First-principles data

A neutral Ni-on-Se antisite in a sheet of NiSe$_2$ (simulation box of 36 atoms) was studied in HSE, where its calculated widest gap in the density of states around E$_F$ equals 0.428 eV and its calculated HOMO-LUMO gap equals 0.428 eV.
The (0001) surface of Au3Cu3Ga (space group P63/m) (11.2 Å film) was studied in vdW-DF3-opt1 (remark: doubtful: it includes the strain energy of another functional's geometry), where its surface formation energy equals 1.18 J/m².
a (100)-oriented GdCuGa$_3$ surface (space group I4mm, tetragonal) (slab thickness = 6.1 Å) was studied in GGA-PBEsol, where its workfunction equals 4.13 eV.
Ir substituting for Ge in orthorhombic MgGeN2 (space group Pna21) (1 in 8) was studied in r²SCAN, where its a-axis length equals 5.555 Å, its lattice constant b equals 6.613 Å, its unit-cell parameter c equals 5.196 Å, its average distance from the impurity site to the 4 nearest atoms equals 2.000 Å and its change in average atomic volume equals 1.662 %.
Mo incorporated on the Ti sublattice in Ti$_2$CrZn (space group P4/mmm, tetragonal) (substituted fraction x = 1/16) was studied in r²SCAN, where its a-axis length equals 3.090 Å, its unit-cell parameter c equals 6.099 Å, its average distance from the impurity site to the 14 nearest atoms equals 2.830 Å and its change in average atomic volume equals -0.437 %.
a (010)-oriented PdSnS surface (space group Pca2$_1$, orthorhombic) (slab thickness = 6.1 Å) was studied in SCAN+rVV10, where its workfunction equals 4.04 eV.
Within MS1, a neutral Si-on-Ge antisite (site 8 of 9) in SnGe$_9$Si$_2$ (space group Cm, monoclinic) (36-atom cell, chemical potentials of the pure elements) (remark: doubtful: it includes the strain energy of another functional's geometry) is found to have an E$_f$ of 0.09 eV.
LiBa$_2$RuO$_6$ (space group Fm$\bar{3}$m, cubic) was studied in HSE (remark: doubtful: it includes the strain energy of another functional's geometry), where its formation enthalpy equals -1.78 eV/atom.
Rh$_8$CoNi (space group P2/m, monoclinic) was studied in GGA-PBEsol, where its density equals 12.02 g/cm3, its mean nearest-neighbour distance equals 2.590 Å, its a-axis length equals 4.596 Å, its lattice constant b equals 2.649 Å, its unit-cell parameter c equals 10.79 Å and its conventional unit cell angle β equals 98.21 deg.
Within HSE, the (110) surface of Cr2Ta2C3 (space group C2/m) (8.6 Å film) (remark: doubtful: it includes the strain energy of another functional's geometry) is found to have a surface formation energy of 3.40 J/m².
Within r²SCAN, a film, in (110) orientation, of VCoAs (≈8-Å-thick layer, indices in the ordered crystal's lattice basis) (remark: doubtful) is found to have a maximum local spin moment of 1.880 μ_B.
Ni8N (space group Fm-3m) was studied in LDA, where its electronic density of states near the Fermi level (within about 0.2 eV) equals 1.411 states/eV per atom, its DOS spin polarization near E$_F$ equals -48.84 % and its maximum local spin moment equals 0.679 μ_B.